Calculated properties

* ScYB₂S₆ (No. 148): PET-OMat-S+D3(BJ) (machine-learned potential) G_Hill 28.00 GPa, polycrystalline Young's modulus (Hill) 74.64 GPa, c11 131.3 GPa, c12 65.02 GPa, c13 55.72 GPa, c33 80.82 GPa